Computed values

MACE-MPA-0 (machine-learned potential) predicts that intermetallic CoNi₃Cu₂ (P2/m, no. 10) has an E_form of 0.0 eV/atom. DFT (r2SCAN) predicts that BaPtSeO₆ (P312, no. 149) has an E_form of -1.3 eV/atom. DFT (PBEsol) predicts that MgY₂SiN₄ (I4̄2m, no. 121) has an E_form of -1.2 eV/atom. PET-OMAD-S (machine-learned potential) predicts that intermetallic TaNbW₈Mo₂ (Cm, no. 8) has an E_form of 0.0 eV/atom. MS1 predicts that lutetium scandium sulfide (LuSc₂S₃) (P3̄m1, no. 164) has an E_form of -1.9 eV/atom. PET-OMAD-S+D3(BJ) (machine-learned potential) gives AgAuZnGeSe₄ (I4̄, no. 82) an E_form of -0.2 eV/atom. PET-OMAD-S (machine-learned potential) gives HgAsP (P3m1, no. 156) an E_form of 0.1 eV/atom. PET-OMat-S (machine-learned potential) predicts that zirconium titanium vanadium nitride (Zr₂TiVN₄) (P3m1, no. 156) has an E_form of -1.5 eV/atom. r²SCAN+rVV10 gives Co9Ni2Ir (P-62m) an E_form of 0.0 eV/atom. hybrid DFT (HSE06) gives cesium palladium bromide (CsPdBr₃) (C2/m, no. 12) an E_form of -1.2 eV/atom. hybrid DFT (HSE06) gives intermetallic BaPtCuZn (R3m, no. 160) (remark: doubtful: it includes the strain energy of another functional's geometry) an E_form of -0.5 eV/atom. PET-MAD-S 1.6 (machine-learned potential) gives CaMg5As4 (P-3m1) an E_form of -0.9 eV/atom. DFT (PBEsol) predicts that intermetallic CaScCu₂Pb₂ (P3̄m1, no. 164) has an E_form of -0.3 eV/atom. DFT (PBEsol) gives zirconium palladium aluminum germanide (Zr₃PdAl₃Ge₂) (P6̄2m, no. 189) an E_form of -0.7 eV/atom. DFT (PBEsol) predicts that Sc4AgAl3 (I4/mmm) has an E_form of -0.4 eV/atom. hybrid DFT (HSE06) predicts that ordered Ba₀.₇₅Sr₀.₂₅O (Pm3̄m, no. 221) has an E_form of -2.6 eV/atom. DFT (r2SCAN) gives K₂PbSSe (P2₁/m, no. 11) an E_form of -1.1 eV/atom. r²SCAN+rVV10 gives ZrTeS₄ (P2/m, no. 10) an E_form of -0.9 eV/atom. DFT (LDA) gives intermetallic Mg₃RhCd₂ (P4/mmm, no. 123) an E_form of -0.3 eV/atom. r²SCAN+rVV10 predicts that Zn₂Si₂P₃Sb (C2, no. 5) (remark: doubtful: it includes the strain energy of another functional's geometry) has an E_form of -0.2 eV/atom. OFR2 gives ordered Sn₀.₅Ge₀.₅Te₂ (P4̄2c, no. 112) (remark: doubtful: it includes the strain energy of another functional's geometry) an E_form of 0.0 eV/atom. PBEsol+D3(BJ) predicts that KRb3Mg4Bi4 (I4mm) (remark: doubtful: it includes the strain energy of another functional's geometry) has an E_form of -0.5 eV/atom. rVV10 predicts that aluminum tin oxide (Al₂Sn₄O₁₁) (P1̄, no. 2) has an E_form of -2.1 eV/atom. DFT (r2SCAN) predicts that intermetallic Pd₅In (Cmmm, no. 65) has an E_form of -0.4 eV/atom. r²SCAN+D4 gives calcium magnesium sulfide (CaMg₂S₃) (Immm, no. 71) an E_form of -2.0 eV/atom. DFT (r2SCAN) gives trithallium phosphate (Tl₃PO₄) (P6₃, no. 173) an E_form of -1.7 eV/atom. rev-vdW-DF2 predicts that intermetallic Fe₂Rh (Fd3̄m, no. 227) has an E_form of 0.0 eV/atom. TM predicts that CuIn3N2S2 (P-4m2) has an E_form of -0.2 eV/atom. MACE-MPA-0 (machine-learned potential) predicts that NbRuFe4 (F-43m) has an E_form of -0.1 eV/atom. hybrid DFT (HSE06) gives Ti₂SiGeO₈ (I4̄m2, no. 119) an E_form of -2.6 eV/atom. SCAN+rVV10 predicts that BiSbS₂F₂ (Pmn2₁, no. 31) has an E_form of -1.3 eV/atom. rVV10 predicts that HfSnSSe₃ (Cm, no. 8) (remark: doubtful: it relaxed to a cell whose proportions differ from the given one's by over 8%) has an E_form of -0.9 eV/atom.